Calculated properties

- Al₄La₂Ba₆O₁₅ (P2/c, No. 13): r²SCAN shifted to the HSE06 gap refractive index along the b axis at 589 nm 1.86, real part of the refractive index at 589 nm with the electric field 30° off the a axis 1.86, n(589 nm) at 29° from c 1.88
- K2CdNp3O12 (C2/m): r²SCAN shifted to the HSE06 gap real part of the refractive index at 589 nm with the electric field 11° off the a axis 1.96, refractive index along the b axis at 589 nm 2.04, n(589 nm) at 43° from c 2.05
- AgTlKBr₆ (C2, No. 5): r²SCAN+rVV10 shifted to the HSE06 gap real part of the refractive index at 589 nm with the electric field 34° off the a axis 1.94, refractive index along the b axis at 589 nm 2.41, n(589 nm) at 40° from c 2.68
- K₂NiWO₁₀P₂ (P4₁2₁2, No. 92): r²SCAN+U shifted to the HSE06 gap n(E ⊥ c) at 589 nm 1.77, refractive index along the c axis at 589 nm 1.82
- C₃H₅N₇O₅ (P2₁, No. 4): r²SCAN+rVV10 shifted to the HSE06 gap real part of the refractive index at 589 nm with the electric field 20° off the a axis 1.65, refractive index along the b axis at 589 nm 1.79, n(589 nm) at 14° from c 1.88
- RbMgNpTe3 (Cmcm): r²SCAN+rVV10 shifted to the HSE06 gap index of refraction along a at a wavelength of 589 nm 3.31, refractive index along the b axis at 589 nm 2.47, refractive index along the c axis at 589 nm 2.70
- Cs2TcCl5F (I4mm): r²SCAN+rVV10 shifted to the HSE06 gap n(E ⊥ c) at 589 nm 1.87, refractive index along the c axis at 589 nm 1.78
- AlSiAsSe (P3m1, No. 156): r²SCAN+rVV10 shifted to the HSE06 gap n(E ⊥ c) at 589 nm 3.18, refractive index along the c axis at 589 nm 2.90